Calculations on the La adatom on Si-terminated ThSi2-type LaSi2(112) (ideal cut, lowest-energy termination) with DFT-r2SCAN (remark: not checked against measurements; a lower path may exist; uses lower magnetic states in which it wasn't relaxed; this ideal face wouldn't be stable in equilibrium) yield a Vineyard hopping prefactor ν, [-110] direction of 30 THz and an unstable-mode frequency at the saddle point, [-110] hop (magnitude) of 1.0 THz.
Calculations on Rh_ad on Rh/Si-terminated RhSi(101) (MnP type) (lowest-energy surface reconstruction found within the (1×1) cell) with DFT-r2SCAN (remark: not checked against measurements; uses lower magnetic states in which it wasn't relaxed) yield a Vineyard hopping prefactor ν, [010] direction of 6.8 THz and an unstable-mode frequency at the saddle point, [010] hop (magnitude) of 1.3 THz.
Calculations on the nickel vacancy on the Ni/Si-terminated (010) face of NiSi in the MnP structure (unreconstructed surface) with DFT-r2SCAN (remark: not checked against measurements; its lowest form is Si vacancy plus Ni vacancy plus Si on Ni's site plus Ni adatom; a lower path may exist; a lower form of the defect may exist; this ideal face wouldn't be stable in equilibrium) yield a Vineyard hopping prefactor ν, [100] direction of 18 THz and an unstable-mode frequency at the saddle point, [100] hop (magnitude) of 1.1 THz.
With DFT-r2SCAN, we obtain for the Al adatom on Al-terminated θ-CuAl2(110) (lowest-energy surface reconstruction found within the (1×1) cell) (remark: not checked against measurements) a Vineyard hopping prefactor ν, [1-11] direction of 0.38 THz and an unstable-mode frequency at the saddle point, [1-11] hop (magnitude) of 2.2 THz.
With DFT-r2SCAN, we obtain for the Al adatom on Al-terminated fluorite PtAl2(111) (lowest-energy termination, no surface reconstruction) (remark: not checked against measurements) a ν* (Vineyard) of 11 THz and a saddle-point unstable-mode frequency (absolute value) of 2.2 THz.
Calculations on a single iridium atom adsorbed on the silicon-terminated (011) face of IrSi in the MnP structure (lowest-energy termination, no surface reconstruction) with DFT-r2SCAN (remark: not checked against measurements; the perfect crystal would probably distort at 0 K; a lower path may exist; uses lower magnetic states in which it wasn't relaxed; the crystal distorts easily, so it may depend on the cell) yield a Vineyard hopping prefactor ν, [100] direction of 46 THz and an unstable-mode frequency at the saddle point, [100] hop (magnitude) of 4.3 THz.
With DFT-r2SCAN, we obtain for the Cu adatom on Al/Cu-terminated C2/m CuAl(100) (ideal cut, lowest-energy termination, cell with β = 125°) (remark: not checked against measurements; a lower path may exist; a lower form of the defect may exist; this ideal face wouldn't be stable in equilibrium) a harmonic TST attempt frequency for the hop across [0-10] of 140 THz and an unstable-mode frequency at the saddle point, across [0-10] (magnitude) of 1.5 THz.
With DFT-r2SCAN, we obtain for the Al adatom on Al/Y-terminated D019 Al3Y(0001) (unreconstructed surface) (remark: not checked against measurements; this ideal face wouldn't be stable in equilibrium) a ν* (Vineyard) of 35 THz and a saddle-point unstable-mode frequency (absolute value) of 2.6 THz.
Calculations on the Al vacancy on Al/Cu-terminated D513 Cu2Al3(10-10) (lowest-energy termination, no surface reconstruction) with DFT-r2SCAN (remark: not checked against measurements; its lowest form is Cu vacancy plus Cu on Al's site; a lower form of the defect may exist; this ideal face wouldn't be stable in equilibrium) yield a harmonic TST attempt frequency for the hop across [010] of 490 THz and an unstable-mode frequency at the saddle point, across [010] (magnitude) of 2.1 THz.
With DFT-r2SCAN, we obtain for the Al vacancy on Al-terminated L12 Al3Zr(110) (lowest-energy termination, no surface reconstruction) (remark: not checked against measurements) a Vineyard hopping prefactor ν, [001] direction of 12 THz and an unstable-mode frequency at the saddle point, [001] hop (magnitude) of 2.3 THz.
With DFT-r2SCAN, we obtain for the Al adatom on Lu-terminated C15 Al2Lu(100) (ideal cut, lowest-energy termination) (remark: not checked against measurements; uses lower magnetic states in which it wasn't relaxed; this ideal face wouldn't be stable in equilibrium) a Vineyard attempt frequency (along the faster of two perpendicular surface axes) of 34 THz and a magnitude of the saddle's imaginary frequency (along the faster of two perpendicular surface axes) of 3.2 THz.
Calculations on the Si adatom on Ni-terminated δ-Ni2Si(100) (ideal cut, lowest-energy termination) with DFT-r2SCAN (remark: not checked against measurements) yield a harmonic TST attempt frequency for the hop across [010] of 5.8 THz and an unstable-mode frequency at the saddle point, across [010] (magnitude) of 3.0 THz.